Calculated properties

one Cl atom filling a single Si vacancy in the top atomic layer of the Si-terminated (10-12) facet of TaSi2, Cl moves off-site on relaxation by rev-vdW-DF2 (remark: this method missed its lab check on pure metals) -> substitutional formation energy E_f (μ_Cl from gaseous HCl minus 1/2 H2, μ_Si from bulk solid Si) -0.85 eV, segregation energy ΔE_seg referenced to a like site 4.2 Å beneath the surface (negative values favour this site) -3.97 eV
an adlayer of atomic Al on Al-terminated NiAl(100), 1.0 nm² cell by optB88-vdW//rev-vdW-DF2 (remark: not checked against measurements) -> ΔE_f per adsorbate at 1.0 nm^-2 vs. Al(s), mean -0.61 eV, ΔE_f per adsorbate at 4.0 nm^-2 vs. Al(s), mean -0.44 eV, ΔE_f per adsorbate at 6.0 nm^-2 vs. Al(s), mean -0.33 eV, ΔE_f per adsorbate at 8.0 nm^-2 vs. Al(s), mean -0.26 eV, ΔE_f per adsorbate at 12.1 nm^-2 vs. Al(s), mean -0.18 eV, ΔE_f per adsorbate at 14.1 nm^-2 vs. Al(s), mean -0.15 eV
one Rh atom on free-standing graphene with a divacancy whose 4 rim atoms are replaced by N, where it lands, in a periodic sheet of 70 atoms by r²SCAN+rVV10 -> work function on the adatom side of the sheet 4.40 eV
amorphous Si3N4 with surface densities of 4.3 NH2 and 4.3 NH per nm², reaction [CHO2]* + Ru(EtCp)2 → EtCp* + [CHO2]Ru(EtCp) (Ru(EtCp)2 = bis(ethylcyclopentadienyl)ruthenium) at a full inhibitor layer of HCOOH (bound by HCOOH + NH2* → CHO2* + NH3; 4.3 per nm²), 1.16 nm² slab cell, gas phase at 10 Pa by transition-state theory on HSE06-D3(BJ)//r²SCAN+rVV10 (remark: not checked against measurements; a higher saddle may lie on the way; from a constrained structure, not a true saddle; its edge-sharing tetrahedra may be unusually reactive; one patch of a glass that a learned potential made; the slab has a lower form; with estimated vibrations) -> log10 of the forward rate constant from the adsorbed state (s⁻¹) at 250 °C -30.1
freestanding (100)-oriented ZrO2 thin film 6 cation layers thick, cut from the ferroelectric orthorhombic Pca2_1 phase, polar c axis, coverage of 2 H2O per 26 Å² on each face by HSE06 on r²SCAN+rVV10 geometries (remark: the same calculation in r2SCAN+rVV10 missed its lab check) -> surface energy (mean of both faces, relative to the crystal and free H2O at 0 K) -0.01 J m⁻², E_ads per H2O on the clean slab (negative if exothermic) -1.114 eV
(CH3)3CNH(ads) → (CH3)3CN(ads) + H(ads) on ε-TaN(10-11) (N termination) by r²SCAN+rVV10//rev-vdW-DF2 (remark: the same calculation in rev-vdW-DF2 missed its lab check) -> activation energy from the adsorbed reactant 0.77 eV
a-SiO2 slab with 4.1 surface OH per nm², reaction Mo(cht)(CO)3 → Mo(cht)(CO)2* + CO (Mo(cht)(CO)3 = tricarbonyl(cycloheptatriene)molybdenum) at a full inhibitor layer of bis(dimethylamino)dimethylsilane (bound by SiMe2(NMe2)2 + H* → SiC4H12N* + C2H7N; 2.1 per nm²), less one molecule per cell,, 1.45 nm² slab cell, gas phase at 10 Pa by transition-state theory on r²SCAN+rVV10 (remark: not checked against measurements; a lower path may exist; an unconfirmed saddle; one patch of a glass that a learned potential made; the reference layer relaxed to a lower form; the separated products may be too high; the slab has a lower form; with estimated vibrations) -> log10 of the net rate per site in s⁻¹ at 150 °C, for this reaction in the absence of competing ones -15.6, log10 of the net rate per site in s⁻¹ at 250 °C, for this reaction in the absence of competing ones -12.5, log10 of the net rate per site in s⁻¹ at 350 °C, for this reaction in the absence of competing ones -10.4
c-Si, O on a lattice site, global-minimum configuration found for each charge state by DD-r²SCAN -> lowest eigenvalue of the elastic dipole tensor in charge state -1, with the Fermi level at the VBM (positive for lattice expansion) -16.7 eV, intermediate principal double-force moment of the defect (elastic dipole, positive = expansive), charge -1, Fermi level at the top of the valence band -5.5 eV, highest elastic dipole principal value for the defect with charge -1, Fermi level at the top of the valence band (expansion positive) 1.4 eV
In-Ga-Zn oxide (amorphous, 2:1:1 metal atomic ratio), In atom (bonded to 6 O at 2.10 to 2.45 Å), quenched structure 6, no defects by r2SCAN (remark: such values missed their lab check, which had only other elements; a learned potential made the glass) -> quadrupole coupling constant C_Q of ¹¹⁵In -189 MHz, quadrupolar asymmetry 0.51
gas-phase reaction Mo(CO)5(CNMe) → Mo(CO)5 + CNMe, CNMe: methyl isocyanide by a collision-limit estimate on ωB97M-V//PBE0-D3(BJ) (remark: not checked against measurements) -> upper-limit estimate of log10(k_∞ / s⁻¹) at T = 200 °C -0.7, upper-limit estimate of log10(k_∞ / s⁻¹) at T = 300 °C 2.6, upper-limit estimate of log10(k_∞ / s⁻¹) at T = 400 °C 5.0
an adlayer of CH3C on Ni-terminated δ-Ni2Si(100) (axes b < a < c), 1.05 nm² cell by rev-vdW-DF2 (remark: not checked against measurements) -> adlayer formation energy per adsorbate at 1.0/nm², with gaseous CH4 and H2 as reference states 2.02 eV, adlayer formation energy per adsorbate at 1.9/nm², with gaseous CH4 and H2 as reference states 2.09 eV, adlayer formation energy per adsorbate at 2.9/nm², with gaseous CH4 and H2 as reference states 2.24 eV, adlayer formation energy per adsorbate at 9.6/nm², with gaseous CH4 and H2 as reference states 2.59 eV
polar o-ZrO2 with 3.12% of the cations replaced by Ba and 1.56% of the O sites left vacant as compensation, stress-free, single Zr31BaO63 special quasirandom structure, collective polarization reversal through the nonpolar tetragonal intermediate by r²SCAN+rVV10 (remark: not checked against measurements; the reversed state isn't stable) -> E_b to reach the tetragonal phase 35.5 meV per formula unit
zinc blende Al0.67Sc0.33N with Lu on 2.08% of the cation sites, stress-free, one quasi-random Al31Sc16LuN48 cell by LDA (remark: not checked against measurements) -> energy difference from the wurtzite phase, E − E_wurtzite 111.4 meV per formula unit
diamond-cubic Ge (Fd-3m), pair made of the F interstitial and Sn on a lattice site, expt. lattice, Q = -1 by r2SCAN -> average Bader charge of 3 Ge atoms 2.5 Å from the defect center -0.07 e, average Bader charge of 3 Ge atoms 3.1 Å from the defect center 0.16 e, average Bader charge of 3 Ge atoms 3.7 Å from the defect center 0.05 e, atoms-in-molecules (AIM) charge of one germanium atom 3.8 Å from the defect's center -0.12 e, average Bader charge of 4 Ge atoms 4.2 Å from the defect center 0.00 e, average Bader charge of 3 Ge atoms 5.4 Å from the defect center -0.03 e
gas-phase dissociative electron attachment e⁻ + Sn(vinyl)2 → Sn(vinyl)⁻ + C2H3 by r²SCAN-D4//ωB97X-D3(BJ) (remark: not checked against measurements) -> thermochemical threshold at 0 K 1.36 eV
amorphous In-Ga-Zn oxide (In:Ga:Zn = 1:1:2), Zn atom (neighbours O at 1.94, 1.95 and 1.99 Å; nearest metal Zn at 2.85 Å; 1.87 Å from the defect) at an O vacancy (charge +1; the missing O was bonded to 1 In, 1 Ga and 2 Zn; nearest metals Zn at 1.9 Å, Zn at 1.9 Å, In at 2.2 Å, Ga at 2.9 Å and Ga at 3.6 Å) by HSE06 on r²SCAN geometries (remark: a learned potential made the glass; it may ionize in a larger cell; this form is never the stable one in HSE06) -> atomic s spin population ρ_s in the PAW sphere 0.044 electrons, spin-up minus spin-down p occupancy of the atom's PAW sphere 0.042 electrons, d component of the site-projected spin magnetisation (PAW sphere) 0.006 electrons
one Sb atom adsorbed on free-standing monolayer h-BN with a six-atom (one-ring) hole whose 6 rim atoms are each capped by one H by r²SCAN+rVV10 (remark: this method missed its lab check) -> energy of the transition state for crossing the sheet, with the free atom as zero 1.69 eV, energy relative to bulk Sb at the transition state for passing through 4.48 eV, transition-state energy for passing through the sheet, relative to an adatom on the pristine sheet 1.85 eV
pristine (100) surface of TiN, bis(ethylcyclopentadienyl)ruthenium adsorbed, 1.16 nm² slab cell, gas phase at 10 Pa by transition-state theory on rev-vdW-DF2//r²SCAN+rVV10 (remark: not checked against measurements; its electronic state is in doubt) -> lg θ_eq for molecular adsorption at 250 °C, with no reactions considered -6.3
zinc-blende GeSi (F-43m), P on Ge's site by r2SCAN -> number of unpaired electrons (q = +1) 0.0, number of unpaired electrons (q = 0) 1, P local moment for q = 0 (PAW sphere) 0.05 μ_B
Cu-Be compound CuBe (Pm-3m), γ-line for a rigid shift of 1/2[11-1] on the (112) plane by PBEsol on r²SCAN geometries (remark: not checked against measurements) -> unstable stacking fault energy γ_usf with relaxation only normal to the slip plane 826 mJ/m², γ-surface energy at the full slip vector, atoms relaxed only perpendicular to the slip plane 385 mJ/m²
gas-phase reaction Hf(CH3)2Cp2 + cyclo[OSiH2OSiH2OSiH2] → Hf(OSiH2OSiH2OSiH2(cyclo[CHCHCHCHCH]))(CH3)2Cp, second reactant: a molecular model of a siloxane ring of three Si; surface modeled: silica by transition-state theory with Eckart tunneling on r²SCAN-D4//ωB97X-D3(BJ) (remark: not checked against measurements; another of the model's groups binds in the highest saddle, which may lie too low) -> log10 of the high-pressure-limit rate constant (cm³ molecule⁻¹ s⁻¹) at 100 °C -37.9, log10 of the high-pressure-limit rate constant (cm³ molecule⁻¹ s⁻¹) at 200 °C -33.2, log10 of the high-pressure-limit rate constant (cm³ molecule⁻¹ s⁻¹) at 300 °C -30.1, log10 of the high-pressure-limit rate constant (cm³ molecule⁻¹ s⁻¹) at 400 °C -27.9
gaseous B(OH), name: hydroxoboron by binary-encounter-Bethe (BEB) theory on Hartree-Fock orbitals with an ωB97M-V threshold (remark: not checked against measurements) -> maximum total electron-impact ionization cross section 3.63 Å², electron energy at the peak of the ionisation cross section 77 eV
Gd-substituted wurtzite Al0.75Sc0.25N (2.08% cation-site substitution), unstressed, disorder represented by a single Al35Sc12GdN48 quasirandom cell by HSE06 (remark: this method missed its lab check; 4f levels left out) -> calculated bandgap energy (counting any defect levels) 4.77 eV
gas-phase reaction AsH2(NEtMe) → AsH2(NHMe) + C2H4 by PBE0-D3(BJ) -> size of the imaginary frequency along the reaction coordinate at the transition state 1116 1/cm, breaking C-H bond length in the transition state 1.720 Å, breaking N-C bond length in the transition state 1.556 Å, d(N-H) of the forming bond in the transition state 1.145 Å